{"formula": "Ta2PdC", "sg": "No. 166", "xc": "rev-vdW-DF2", "density of states within about 0.4 eV of the Fermi energy [states/eV per atom]": 0.553}
{"formula": "TaMo6", "sg": "No. 148", "xc": "DFT (PBEsol)", "elastic stiffness constant C33 [GPa]": 401.9, "elastic stiffness constant C44 [GPa]": 138.2, "Voigt-Reuss-Hill Poisson ratio ν_VRH": 0.305, "polycrystalline longitudinal sound velocity [km s⁻¹]": 6.126, "shear sound speed (polycrystalline) [km s⁻¹]": 3.242, "Debye temperature from elastic constants [K]": 431.7}
{"formula": "Ru2CoNiAl4", "sg": "No. 139", "xc": "DFT (PBEsol)", "bulk modulus K [GPa]": 197}
{"formula": "Cd2Zn5S6Se", "sg": "No. 160", "case": "neutral cadmium on the zinc site (site 1 of 5), 42-atom supercell, referenced to the pure elements", "xc": "TM", "remark": "doubtful: it includes the strain energy of another functional's geometry", "ΔE_f [eV]": 0.3}
{"formula": "CaMgAu2", "sg": "R-3m", "case": "(11-20) surface, 7.0 Å film", "xc": "DFT (r2SCAN)", "density of states within about 0.2 eV of the Fermi energy [states/eV per atom]": 0.384}
{"formula": "In3GaAl4N8", "sg": "No. 156", "case": "neutral lithium interstitial, supercell of 48 atoms", "xc": "TASK", "remark": "doubtful", "net spin magnetic moment per cell [μB]": 0.125, "maximum spin magnetic moment on a single atom [μB]": 0.009}
{"formula": "(100)-oriented Ge3Si2C surface", "sg": "No. 119", "case": "3.7 Å thick hydrogen-passivated film", "xc": "DFT (r2SCAN)", "electron affinity χ [eV]": 3.4}
{"formula": "(110)-oriented Ti2Ni2GeSi surface", "sg": "No. 26", "case": "film thickness 9.7 Å", "xc": "DFT (LDA)", "density of states within about 0.2 eV of the Fermi energy [states/eV per atom]": 0.879}
{"formula": "Ta2Co3Ru", "sg": "No. 166", "xc": "OFR2", "density of states within about 0.4 eV of the Fermi energy [states/eV per atom]": 1.320, "spin polarisation in the vicinity of the Fermi level [%]": -11.34, "maximum spin magnetic moment on a single atom [μB]": 0.581}
{"formula": "Mg3Y3PtCuZn", "sg": "P3", "xc": "DFT (PBEsol)", "density of states within about 0.4 eV of the Fermi energy [states/eV per atom]": 0.778}
{"formula": "nickel monoaluminide", "sg": "No. 141", "case": "neutral aluminum-site vacancy, supercell of 36 atoms", "xc": "DFT (r2SCAN)", "mean outward NN displacement Δr around the defect [Å]": -0.042, "maximum atomic displacement in the host lattice [Å]": 0.248}
{"formula": "Au5In5Sn2Bi3", "sg": "No. 160", "case": "platinum dopant on a gold site (next to 3 Bi, 2 In and 3 Sn), 20% Pt doping", "xc": "DFT (r2SCAN)", "density of states within about 0.4 eV of the Fermi energy [states/eV per atom]": 0.381}
{"formula": "Zn4SnGeSi2As8", "sg": "No. 1", "xc": "PET-OMat-S (machine-learned potential)", "E_f [eV per atom]": -0.1}
{"formula": "(001)-oriented LaRuIn4 surface", "sg": "No. 51", "case": "film thickness 22.2 Å", "xc": "DFT (r2SCAN)", "nearest-neighbor distance averaged over all atoms [Å]": 2.824, "film thickness measured between the outermost atomic centers [Å]": 20.24, "minimum nearest-neighbour distance [Å]": 2.612}
{"formula": "MnCoPtNi", "sg": "No. 47", "case": "copper dopant on a platinum site, 1 of 8 replaced", "xc": "DFT (r2SCAN)", "density of states within about 0.4 eV of the Fermi energy [states/eV per atom]": 0.577, "spin polarisation in the vicinity of the Fermi level [%]": -42.13, "net spin magnetic moment per cell [μB]": 54.65, "maximum spin magnetic moment on a single atom [μB]": 3.842}
{"formula": "Sr2SeBr2", "case": "sheet", "xc": "TASK", "calculated largest energy gap near the Fermi level [eV]": 5.182, "calculated occupied-unoccupied gap [eV]": 5.182}
{"formula": "MgSc2N", "sg": "No. 194", "xc": "DFT (PBEsol)", "calculated energy band gap [eV]": 0.0}
{"formula": "ZrTi3Au4", "sg": "No. 99", "case": "hafnium dopant on a zirconium site, 1 of 4 replaced", "xc": "hybrid DFT (HSE06)", "density of states within about 0.4 eV of the Fermi energy [states/eV per atom]": 0.398}
{"formula": "CsRbHgTe", "sg": "F-43m", "case": "neutral Rb-on-Cs antisite, 32-atom cell, from the pure elements", "xc": "hybrid DFT (HSE06)", "ΔE_f [eV]": 0.0}
{"formula": "La2PtPd", "sg": "No. 166", "xc": "rMS-RPBEl", "remark": "doubtful: it includes the strain energy of another functional's geometry", "E_f [eV per atom]": -0.9}
{"formula": "Mg3ZnS2Se2", "sg": "Pm", "xc": "GW (G0W0@r2SCAN)", "calculated energy band gap [eV]": 4.1}
{"formula": "YRuAl11", "sg": "No. 12", "case": "scandium dopant on an yttrium site, 1 of 4 replaced", "xc": "DFT (r2SCAN)", "density of states within about 0.4 eV of the Fermi energy [states/eV per atom]": 0.398}
{"formula": "LaPdCuZn", "sg": "No. 160", "case": "neutral copper on the palladium site, 32-atom supercell, referenced to the pure elements", "xc": "DFT (r2SCAN)", "ΔE_f [eV]": 1.1}
{"formula": "RhCo2Pt", "sg": "No. 123", "case": "neutral platinum-site vacancy, 32-atom supercell, referenced to the pure elements", "xc": "DFT (r2SCAN)", "ΔE_f [eV]": 2.1}